Calculated properties

Within r2SCAN meta-GGA, an In atom (bonded to 5 O; 3.73 Å from the defect) at an O vacancy (charge +2; the missing O was bonded to 3 Ga; nearest metals Ga at 1.7 Å, Ga at 2.1 Å, Ga at 2.7 Å, Ga at 2.7 Å and In at 3.3 Å) in amorphous phase of InGaZnO4 (3 K/ps quench) (remark: such values missed their lab check, which had only other elements; a learned potential made the glass; includes a lasting rearrangement of the glass) is found to have a ¹¹⁵In quadrupolar coupling constant C_Q of -214 MHz and an asymmetry η_Q of the quadrupole coupling tensor of 0.21.

Within harmonic transition-state theory on rev-vdW-DF2, the reaction Ir(Me-amd)(CO)2* + O* → Ir(CH3NC(CH3)NCH2)(CO)2* + OH* on Ir(111) (Me-amd: N,N'-dimethylacetamidinate) (remark: this method missed its lab check on barriers) is found to have a log10 of the forward rate coefficient in s⁻¹ per surface site at 200 °C, for unit coverages of the reactants of 0.0, a log10 of the forward rate coefficient in s⁻¹ per surface site at 300 °C, for unit coverages of the reactants of 2.1, a log10 of the forward rate coefficient in s⁻¹ per surface site at 400 °C, for unit coverages of the reactants of 3.6 and a log10 of the site-normalized backward rate constant in s⁻¹ at unit coverages, 300 °C of 3.4.

Within r²SCAN + spin-orbit coupling + Boltzmann transport, Pd5ZnP (space group P4/mmm) (remark: the same calculation in r2SCAN missed its lab check) is found to have a ρ_a(673 K), phonon-limited of 32.6 micro-ohm cm, a phonon-limited electrical resistivity along c at 673 K of 26.4 micro-ohm cm and an orientationally averaged phonon-limited resistivity at 673 K of 30.3 micro-ohm cm.

electron-impact dissociative attachment of MnO3Cl gas forming MnO3 and Cl⁻ was studied in CCSD(T)//ωB97X-D3(BJ) (remark: not checked against measurements; some of this molecule's thresholds have a large triples correction; spin-contaminated), where its minimum energy thermochemically required for the reaction at 0 K equals -0.46 eV.

Within HSE06-D3(BJ)//r²SCAN+rVV10, the etch step (*Si)2(*SiH)SiF + HF(g) → (*Si)2SiF2 + *SiH2 (HF breaking the Si-Si dimer bond; doped with P; P in place of a subsurface Si, two bonds from the site) on Si(100)(2×1) with two H atoms per dimer (one on each Si) (in-plane cell area of 1.18 nm²) (remark: not checked against measurements; a state is metallic, and so sensitive to the k-mesh; for very heavy doping, and the dopant's effect is uncertain by about 0.1 eV; its electronic state is in doubt) is found to have an E(product) − E(separated reactants) of -1.20 eV.

gaseous Si(NEtMe)(OMe)3 (name: (ethylmethylamino)trimethoxysilane) was studied in r²SCAN-D4//ωB97X-D3(BJ) (remark: not checked against measurements), where its vertical ionisation energy (VIE) equals 7.96 eV and its adiabatic IP equals 7.31 eV.

gaseous Zr(SH)2 (name: bis(sulfanyl)zirconium) was studied in ωB97M-V without VV10//ωB97X-D3(BJ) (remark: not checked against measurements; a ground state's spin is unsure), where its mean electronic polarisability at zero frequency equals 17.5 Å^3.

Within r²SCAN+rVV10, benzotriazole adsorbed on bare monoclinic ZrO2(-111) (coverage 0.75 per nm², intact) is found to have a Bader charge on the adsorbate (net, positive for electron loss) of 0.07 e and a vacuum level shift ΔE_vac due to adsorption of -1.22 eV.

Within scalar-relativistic r²SCAN, a pair of neutral Ti and Co atoms in vacuum (lowest electronic state identified) is found to have an energy of the second-lowest electron configuration found relative to the lowest at r = 1 Å of 0.38 eV, an energy of the second-lowest electron configuration found relative to the lowest at r = 1.1 Å of 0.18 eV, an energy of the second-lowest electron configuration found relative to the lowest at r = 1.2 Å of 0.07 eV, an energy of the second-lowest electron configuration found relative to the lowest at r = 1.3 Å of 0.19 eV, an energy of the second-lowest electron configuration found relative to the lowest at r = 1.4 Å of 0.10 eV and an energy of the second-lowest electron configuration found relative to the lowest at r = 1.5 Å of 0.06 eV.

The reaction Si2H6(g) → SiH3* + SiH3* (dissociative adsorption; the two halves go to the two atoms of one dimer) at whichever two nearby dimer atoms give the lowest path (bare Ge and bare Ge) on clean (001) surface of germanium with 2×1 periodicity (surface supercell of 2.56 nm²) was studied in transition-state theory on HSE06-D3(BJ)//r²SCAN+rVV10 (remark: r2SCAN+rVV10 missed its lab check on barriers; a lower path may exist), where its log10 of the number of barrier crossings per second per free site from the gas at 1 Torr, 300 °C equals -0.9, its log10 of the number of barrier crossings per second per free site from the gas at 1 Torr, 400 °C equals -0.4, its log10 of the number of barrier crossings per second per free site from the gas at 1 Torr, 500 °C equals -0.1, its log10(k/s⁻¹) from the adsorbed state at 300 °C equals 3.8, its log10(k/s⁻¹) from the adsorbed state at 400 °C equals 5.1 and its log10(k/s⁻¹) from the adsorbed state at 500 °C equals 6.1.

H⁻ formation from gaseous As2H4 by electron-induced ion-pair dissociation, leaving AsH2AsH⁺ (parent molecule: diarsane) was studied in B2GP-PLYP-D3(BJ)//ωB97X-D3(BJ) (remark: not checked against measurements), where its minimum energy thermochemically required for the reaction at 0 K equals 10.53 eV.

wurtzite Al0.75Sc0.25N with 2.08% Y on the cation sublattice (fully relaxed, one Al35Sc12YN48 SQS, uniform switching through the layered hexagonal (P6_3/mmc) structure) was studied in DFT-LDA (remark: the same calculation in r2SCAN+rVV10 missed its lab check; real films switch at far lower fields), where its forward-switching intrinsic E_c, from the steepest gradient of the energy–polarization path equals 13.2 MV/cm and its backward-switching intrinsic E_c, from the steepest gradient of the energy–polarization path equals 12.5 MV/cm.

Cu migration by the vacancy mechanism in TaC (space group Fm-3m) (on Ta's site, paired with a vacancy of Ta) was studied in HSE06 on r²SCAN geometries (remark: not checked against measurements; a hybrid on so coarse a k-mesh is unreliable in a metal; activation energies built on it missed their lab check), where its barrier to long-range 3D migration equals 4.28 eV.

Within HSE06 ΔSCF, an O atom (bonded to 3 Hf at 2.09 to 2.12 Å; 3.2 Å from the defect's centre; 2.4 Å into the amorphous HfO2 from the interface) at a Si dangling bond (backed by three Si) with added Cl (charge 0; 0.3 Å into the amorphous HfO2 from the interface) in a stack of HfO2 on (001) silicon (remark: atoms' shifts narrowly missed their lab check; one small model of the interface) is found to have a ΔBE(O 1s) vs. the interior mean of defect-free amorphous HfO2 of -0.15 eV.

Cu interstitial in a-LaAlO3 (charge state 0, ground-state site in each structural model, averaged over models) was studied in r2SCAN meta-GGA (remark: a learned potential made the glass; charge or spin leaves the guest in some cells), where its Bader charge on the Cu atom equals 0.24 e and its total magnetisation equals 1 μB.

Within r²SCAN molecular dynamics, the N primary knock-on atom (PKA) in Si3N4 (trisilicon tetranitride) (one simulation in a 182-atom β-Si3N4 cell at 0 K, 20.6 eV transferred to an atom outside the threefold axes with 3 bonds to Si, momentum directed along [0.1 -0.05 -0.05 1], 38° from the direction of a bonded neighbour, Si atom at forward distance 1.4 Å and lateral offset 1.1 Å) is found to have a PKA displacement at t = 27.45 fs of 2.26 Å, a PKA displacement at t = 40.28 fs of 2.44 Å, a PKA displacement at t = 57.82 fs of 2.61 Å, a PKA displacement at t = 89.27 fs of 2.97 Å, a PKA displacement at t = 131.37 fs of 3.46 Å and a PKA displacement at t = 194.53 fs of 3.90 Å.

gaseous InMeI (name: iodo(methyl)indium) was studied in binary-encounter-Bethe (BEB) theory on Hartree-Fock orbitals with an ωB97M-V threshold (remark: not checked against measurements), where its electron collisional ionisation rate coefficient in a Maxwellian plasma with kT_e = 2 eV equals 9.2e-16 m³/s, its electron collisional ionisation rate coefficient in a Maxwellian plasma with kT_e = 3 eV equals 5.6e-15 m³/s, its electron collisional ionisation rate coefficient in a Maxwellian plasma with kT_e = 5 eV equals 2.8e-14 m³/s and its electron collisional ionisation rate coefficient in a Maxwellian plasma with kT_e = 10 eV equals 1.1e-13 m³/s.

The band of the symmetric C-H stretch of CH3 bonded to N (2 modes per cell) at the reacting site after the step O-Hf(C5H5)(NMe2)2* → O-HfH(C5H5)(NMe2)* + MeN=CH2 (earlier: HfCp(NMe2)3 binds at O-H and loses NMe2 as HNMe2) on hydroxylated α-cristobalite SiO2(101) (single silanols, 4.9 OH/nm²) (simulation cell of 1.6 nm²) was studied in DFT (PBEsol) (remark: not checked against measurements; the product may have lower forms; rough, from few k-points), where its integrated IR absorption intensity per cell, summed over both in-plane polarisations equals 90 km/mol.

Within LC-ωPBE-D3(BJ)/SMD//B3LYP-D4 with no outer waters and a literature proton hydration energy, the dissociation of aqueous [Mg(NH2OH)(H2O)5]²⁺ into [Mg(NH2OH)(OH)(H2O)4]⁺ and H⁺ (ligand, in any protonation state: hydroxylamine) (remark: the same calculation in ωB97M-V/SMD missed its lab check; the method's mean absolute error on like measurements is 4.1 log units) is found to have a negative base-10 logarithm of the acid dissociation constant at 25 °C of 9.3.

A surface Hf atom (bonded to 6 O, and to O of the adsorbate; 3.1 Å below the adsorbate-free surface's top heavy atom) beside reacted hexafluoroacetylacetone (enol) (split into C5HF6O2 (on Hf) and H (on O)) on OH-terminated amorphous HfO2 (6.7 OH nm⁻²) (0.84 nm⁻² coverage) was studied in r²SCAN+rVV10 (remark: one small patch, and a learned potential made the glass; other products may be lower), where its shortest Hf–O bond equals 2.04 Å, its maximum Hf–O bond length equals 2.26 Å and its Hf(surface)-O(adsorbate) bond distance equals 2.31 Å.

Within DLPNO-CCSD(T)/CBS//B3LYP-D4 plus ωB97M-V/SMD solvation, the aqueous cleavage of the Ge-O bond of GeH3-OH by HF (3 further explicit waters, etchant at 1 mol/L, associative path) (remark: this method missed its lab check; no saddle was found, so a constrained structure stands in for it) is found to have a free energy at 25 °C of the third activated complex (cleavage of the Ge-O bond) with the separated reactants taken as zero of 13.0 kJ/mol.

CpH adsorbed on Si-terminated MnP-type RhSi(011) (axes b < a < c) was studied in detailed balance with unit sticking on rev-vdW-DF2 (remark: this method missed its lab check on binding energies), where its base-10 logarithm of the desorption rate constant in s⁻¹ at 200 °C equals 0.4, its base-10 logarithm of the desorption rate constant in s⁻¹ at 300 °C equals 3.5 and its base-10 logarithm of the desorption rate constant in s⁻¹ at 400 °C equals 5.7.

B on Be's site in wurtzite BeO (space group P63mc) (charge +1, no free-carrier scattering, 1e20 defects/cm³, 300 K, relaxation-time approximation) was studied in r²SCAN + T-matrix and Boltzmann transport (remark: this method missed its lab check on dopants that give free carriers; the defect's scattering is probably a little low), where its frequency below which phonons contribute 50% of κ_L equals 8.8 THz and its MFP below which phonons contribute 50% of the lattice thermal conductivity equals 70 nm.

gaseous SiPh (name: phenylsilicon) was studied in binary-encounter-Bethe (BEB) theory on Hartree-Fock orbitals with an ωB97M-V threshold (remark: not checked against measurements), where its total electron impact ionisation cross-section at 8 eV equals 0.440 Å², its total electron impact ionisation cross-section at 10 eV equals 1.09 Å², its total electron impact ionisation cross-section at 12 eV equals 2.46 Å², its total electron impact ionisation cross-section at 15 eV equals 4.41 Å², its total electron impact ionisation cross-section at 20 eV equals 7.74 Å² and its total electron impact ionisation cross-section at 30 eV equals 12.4 Å².